Computed values

1. isolated Ti adatom on clean m-HfO₂(-111), adsorption only, no surface reaction: r2SCAN+rVV10 (remark: this method missed its lab check; rests on an intact structure that is metastable against reacting with the surface) binding energy against the free atom (positive if bound) 2.79 eV